Simulation summary

A Zn atom (bonded to 4 O; 3.86 Å from the defect) at interstitial H (charge +1; as a hydroxyl; nearest metals Zn at 2.4 Å, Zn at 2.5 Å, In at 2.7 Å, Ga at 3.5 Å and In at 3.6 Å) in amorphous InGaZnO4 with a low mass density of 5.24 g cm⁻³ was studied in HSE06 on r2SCAN geometries (remark: such values missed their lab check; a learned potential made the glass), where its quadrupole coupling C_Q of ⁶⁷Zn equals 32.7 MHz.
A Zn atom (bonded to 4 O at 1.89 to 2.03 Å) in amorphous oxide of In and Zn in the atomic ratio 1:3 (melt-quench model no. 2, without defects) was studied in LAK on r2SCAN geometries (remark: such values missed their lab check; a learned potential made the glass), where its quadrupole coupling C_Q of ⁶⁷Zn equals 18.4 MHz.
A Zn atom (bonded to 4 O and 1 H; to 4 O without the defect; 2.06 Å from the defect) at interstitial H (charge -1; as H on metal; nearest metals Ga at 1.6 Å, Zn at 2.1 Å, Ga at 2.6 Å, Zn at 2.7 Å and Ga at 3.1 Å) in amorphous In-Ga-Zn-O (In:Ga:Zn = 1:1:2) was studied in DFT-r2SCAN (remark: such values missed their lab check; a learned potential made the glass; usually not the lowest form at this charge), where its quadrupole coupling C_Q of ⁶⁷Zn equals 16.2 MHz and its field-gradient asymmetry η equals 0.67.
Within HSE06 on r2SCAN geometries, a Zn atom (bonded to 4 O at 1.91 to 2.07 Å) in amorphous In-Ga-Zn-O (In:Ga:Zn = 1:1:4) (melt-quench model no. 4, without defects) (remark: such values missed their lab check; a learned potential made the glass) is found to have a quadrupole coupling C_Q of ⁶⁷Zn of 24.7 MHz.